Computed values

In2Al4As5P in P3m1; SOGGA; hole effective mass (harmonic mean over directions) 0.209 m0; Hill-averaged shear modulus GH 33.05 GPa; polycrystalline Young's modulus (Hill) 85.59 GPa; single-crystal elastic constant C11 117.1 GPa; single-crystal elastic constant C12 50.20 GPa
chalcopyrite magnesium germanium phosphide, ε_biax = +3% in the (001) plane; PBEsol+D3; hole effective mass (harmonic mean over directions) 0.263 m0; strain energy 7.179 meV/atom; average of the two in-plane principal stresses (tension taken as positive) 1.725 GPa